DFT results

## orthorhombic Al<sub>3</sub>Ir<sub>2</sub>Rh (space group Cmmm, orthorhombic), (001) biaxial strain, ε = -1%
r²SCAN results
longest distance from Ir to its first shell of neighbours: 2.592 Å
strain normal to the (001) plane: 0.962 %

## TaVIr2O8 (space group Immm), -0.5% biaxial strain in the (001) plane
r²SCAN results
longest distance from Ir to its first shell of neighbours: 2.001 Å
strain normal to the (001) plane: 0.194 %

## CoIrGe2 (space group Pmn21)
r²SCAN results
longest distance from Ir to its first shell of neighbours: 3.095 Å

## B19 IrW, (010) biaxial strain, ε = -1.5%
r²SCAN results
longest distance from Ir to its first shell of neighbours: 2.791 Å
strain normal to the (010) plane: 0.893 %